Computed values

Crystal; Symmetry; Theory; Remark; net magnetic moment μ [μB per atom]
CaNi5P3; Cmcm; r2SCAN; -; 0.00
Ni4Co2U2O11; I4/mmm; r²SCAN+U; -; 0.00
Ti2TaB6; R-3m; r2SCAN; -; 0.00
LaRhGe; P4/nmm; PBE; -; 0.00
BaMnSbF; P4/nmm; r²SCAN+U; -; 0.00
Ti3B2N2; R-3m; PBE; -; 0.00
CuO (copper(II) oxide); P4/mbm; r2SCAN; the magnetic order is undecided; 0.24
Ba2Cd15Zn2; R-3m; r2SCAN; -; 0.00
Ca4Zr5Te4O26; C2; r2SCAN; -; 0.00
VRu; Pmma; r2SCAN; -; 0.00
SrCaSn; Pnma; PBE; -; 0.00
RbBi2F7; P-3m1; r2SCAN; -; 0.00
Sr3Ir2O9; Cm; r²SCAN+rVV10; -; 0.00
Hg2Cl; R-3m; r²SCAN+D3; -; 0.00
CsSnAs; P-43m; r²SCAN+rVV10; -; 0.00
LiNb3O2N2; P63/mmc; r2SCAN; -; 0.00
LiSr2Si3; Fmmm; PBE; -; 0.00
Na3CaZnFe3O8; P-4; r2SCAN; the magnetic order is undecided; 0.31
NaBH4S4; Cc; r2SCAN; -; 0.00
ordered K0.5Na2.5NbO4; P1; r2SCAN; -; 0.00
Cr2CCl2; P63/mmc; r²SCAN+rVV10; the magnetic order is undecided; 0.00
Cs3(OH)3·2H2O; Cm; r²SCAN+rVV10; -; 0.00
SrCu2PdO4; P42/mmc; r2SCAN; -; 0.00
K2CaBi3; P63/mmc; PBE; -; 0.00
Ta2Ni9Zn; I4/mmm; PBEsol; -; 0.00
PaCBr; Pmmn; r²SCAN+rVV10; -; 0.00
Na6Ge2O7; P-421m; r2SCAN; -; 0.00
PuRu2Si2; I4/mmm; r2SCAN; -; 0.00
SrCo2H6; Pmma; r2SCAN; -; 0.00
MgZrFeSn; F-43m; r2SCAN; -; 0.00
EuPt2In; Cmc21; PBE; -; 0.00
Mn7Ni16Si6; Fm-3m; r²SCAN+rVV10; the magnetic order is undecided; 1.07